First-principles data

formula; symmetry; theory; result
palladium gallium antimonide (Pd₁₂Ga₃Sb); P4/mmm, #123; DFT-r2SCAN; "reflectance (450 nm) 64 %; reflectance (550 nm) 63 %; reflectance (633 nm) 63 %; reflectance (650 nm) 64 %"
samarium ruthenium germanide (Sm₃Ru₂Ge₂); Pbcm, #57; DFT-r2SCAN; "colour CIELAB (L*) 79; colour CIELAB (a*) 0.00; colour CIELAB (b*) 1; colour CIELAB (C*) 1"
Sc-Ti-Fe compound ScTi₅Fe₆; Immm, #71; DFT-r2SCAN; "absorption of a small sphere in water (400 to 700 nm) 6.9 μm²/μm³; absorption of a small sphere in water (700 to 1350 nm) 2.3 μm²/μm³"
La₃ON₂; P-3m1, #164; DFT-r2SCAN; "shear modulus 67.5 GPa; Young's modulus 173 GPa; Poisson ratio 0.28; density 7.05 g/cm³; hydrostatic bulk modulus 129 GPa; universal anisotropy index 0.02"
YRu4P3; P4/mmm; DFT-r2SCAN; "field gradient Vzz (Y) -7.43 ×10²¹ V/m²; field gradient's asymmetry (Y) 0.00; field gradient Vzz (Ru) 1.77 ×10²¹ V/m²; field gradient's asymmetry (Ru) 0.74; quadrupole coupling size (Ru) 19.7 MHz; highest NQR line (Ru) 5.42 MHz"
AgPbMn2Cl8; P-1; DFT-HSE06; calculated gap of one spin 4.72 eV
Sr2CuO2(CO3); I-42m; r²SCAN+U; "Curie temperature 276 K; mean field temperature 651 K; Curie Weiss temperature -651 K; magnon bandwidth 440 meV"
cesium gadolinium erbium telluride (Cs₂GdErTe₄); P-3m1, #164; r²SCAN+rVV10; net moment without the 4f moments of Er 0.00 μB per formula unit
Pt(NH₃)₂(OH)₂Cl₂; P2₁/m, #11; r²SCAN+rVV10; "mean Bader charge (N) -1.11 e; mean Bader charge (H) 0.50 e; mean Bader charge (Pt) 1.41 e; mean Bader charge (O) -1.08 e; mean Bader charge (Cl) -0.52 e"
thallium strontium osmium oxide (TlSr₂OsO₆); P1, #1; DFT-HSE06; "sizes of the largest moments within atomic spheres (Os) 0.88 μB; sizes of the largest moments within atomic spheres (O) 0.11 μB"
cobalt platinum antimonide (CoPtSb₆); C2/m, #12; r²SCAN+rVV10; "resistivity times mean free path along worst axis 34.2 ×10⁻¹⁶ Ω m²; spin polarisation of current 74 %"
Mg-Ga-Bi compound Mg₁₄GaBi; P-6m2, #187; DFT-r2SCAN; "electrons per atom (filled shells, Bi 6p) 4.6; band centre from the Fermi level (filled shells, Bi 6p) -3.43 eV"
Pd-Pt-In compound Pd₃Pt₄In; I4/mmm, #139; DFT-r2SCAN; "interband ε2 (3 eV) 11; interband ε2 (5 eV) 4.6"
strontium nickel iridium germanide (Sr₂NiIrGe₂); Ibam, #72; r²SCAN+rVV10; resistivity times mean free path along worst axis 34.1 ×10⁻¹⁶ Ω m²
lanthanum gold indium germanide (La₂Au₃InGe₄); P-4m2, #115; DFT-r2SCAN; "permittivity at 633 nm (ε1) -0.25; permittivity at 633 nm (ε2) 22"
Pr₃CCl₅; C2/c, #15; r²SCAN+rVV10; volume 26.1 Å³ per atom
Ti-Ni-Ga compound TiNi₉Ga₂; P4/mmm, #123; DFT-r2SCAN; "quadrupole coupling size (Ga) 0.312 MHz; highest NQR line (Ga) 0.156 MHz"
CaICl₂; P-1, #2; r²SCAN+rVV10; "electron mass (at 5° from b) 0.41 m_e; electron mass (at 6° from a) 5.8 m_e; electron mass (at 2° from the normal to the ab plane) 19 m_e"
Ba2MnTe2F2; P-4m2; r²SCAN+rVV10 shifted to the HSE06 gap; "refractive index at 589 nm (across c) 2.46; refractive index at 589 nm (along c) 2.29"
Y₂GeP; Cmcm, #63; DFT-r2SCAN; "absorption of a small sphere in water (400 to 700 nm) 12 μm²/μm³; absorption of a small sphere in water (700 to 1350 nm) 6.6 μm²/μm³"
Cs₂CuBrCl₆; I4/mmm, #139; r²SCAN+rVV10; distance to the next valence band 0.00 eV
Ba-Mg-In-Sn compound BaMgIn₂Sn; Imm2, #44; DFT-r2SCAN; "field gradient Vzz (Ba) 4.68 ×10²¹ V/m²; field gradient's asymmetry (Ba) 0.22; quadrupole coupling size (Ba) 26.7 MHz; highest NQR line (Ba) 13.4 MHz; field gradient Vzz (Mg) -0.91 ×10²¹ V/m²; field gradient's asymmetry (Mg) 0.27"
C15 ZrIr₂; -; DFT-r2SCAN; "absorption of a small sphere in water (400 to 700 nm) 8.9 μm²/μm³; absorption of a small sphere in water (700 to 1350 nm) 2.9 μm²/μm³"
Co₄B₂S₆O₂₅; P-1, #2; r²SCAN+U; "nearest neighbours (B–O) 1.35 Å; nearest neighbours (S–O) 1.45 Å; nearest neighbours (Co–O) 2.03 Å"